- MgAu2Ga (space group P63/mmc): DFT (r2SCAN) mean density of states in a window of roughly ±0.2 eV centred on E$_F$ 0.210 states/eV per atom
- trigonal ZrMoSnS$_6$ (zirconium molybdenum tin sulfide) (space group P3m1, trigonal): hybrid DFT (HSE06) (remark: doubtful: it includes the strain energy of another functional's geometry) E$_f$ -0.8 eV atom⁻¹
- cubic Ba$_6$SnO$_8$ (barium tin oxide) (space group Fm$\bar{3}$m, cubic): DFT (r2SCAN) mass per unit volume 5.681 g/cm^3, mean distance to the closest neighbouring atom 2.445 Å, cell length a 10.78 Å, mean bond length between the Ba site and its 6 nearest neighbours 2.729 Å
- IrCo5Pt2 (space group Amm2): DFT (r2SCAN) total magnetic moment per atom 1.4 μB/atom
- triclinic C$_{20}$H$_{13}$Br$_2$P (space group P$\bar{1}$, triclinic): DFT (LDA) (remark: doubtful) hole conductivity effective mass (directional harmonic mean) 5.827 m_e
- cubic IrAu$_3$ intermetallic (space group Pm$\bar{3}$m, cubic): DFT (PBEsol) K$_0$ 214 GPa
- rhombohedral NaErTe$_2$ (sodium erbium telluride) (space group R$\bar{3}$m, rhombohedral): MACE-MPA-0 (machine-learned potential) G$_H$ 19.16 GPa, Hill-averaged Young's modulus 46.98 GPa, elastic constant C$_{11}$ 65.99 GPa, elastic constant C$_{12}$ 16.12 GPa, elastic constant C$_{13}$ 14.07 GPa, elastic constant C$_{33}$ 42.54 GPa
- γ-CuTi-type TiAg, uniaxial [110] strain of +1.6%: DFT (LDA) computed band gap 0.0 eV